{"formula": "CrPS3Te", "sg": "No. 12", "xc": "LDA", "remark": "doubtful: it includes the strain energy of another functional's geometry", "heat of formation [eV/atom]": -0.30}
{"formula": "V5Ir4Pt", "sg": "No. 123", "xc": "vdW-DF3-opt1", "remark": "doubtful: it includes the strain energy of another functional's geometry", "heat of formation [eV/atom]": -0.52}
{"formula": "W5MoAlNi", "sg": "No. 25", "xc": "PET-OMat-S (machine-learned potential)", "heat of formation [eV/atom]": 0.03}
{"formula": "Ir8Ag5Rh", "sg": "No. 38", "xc": "PBEsol", "heat of formation [eV/atom]": 0.25}
{"formula": "trigonal K2SiH6", "xc": "LDA", "remark": "doubtful: it includes the strain energy of another functional's geometry", "heat of formation [eV/atom]": -0.37}
{"formula": "RbNaCdSe2", "sg": "No. 66", "xc": "SevenNet-0 (machine-learned potential)", "heat of formation [eV/atom]": -0.97}
{"formula": "Co3B", "sg": "No. 62", "xc": "r2SCAN", "heat of formation [eV/atom]": -0.13}
{"formula": "Nb2CSTe", "sg": "P3m1", "case": "sheet, 1 layer", "xc": "r2SCAN+D3(BJ)", "heat of formation [eV/atom]": -0.81}
{"formula": "Sn3PbSe2Te2", "sg": "Imm2", "xc": "r2SCAN", "heat of formation [eV/atom]": -0.38}
{"formula": "Na3LiO4", "sg": "Cm", "xc": "PBEsol+D3", "heat of formation [eV/atom]": -1.17}
{"formula": "Ir2CuO6", "sg": "No. 136", "xc": "HSE06", "remark": "doubtful: it includes the strain energy of another functional's geometry", "heat of formation [eV/atom]": -0.50}
{"formula": "Ca2Pd2Al4SiGe", "sg": "Amm2", "xc": "rMS-RPBEl", "heat of formation [eV/atom]": -0.68}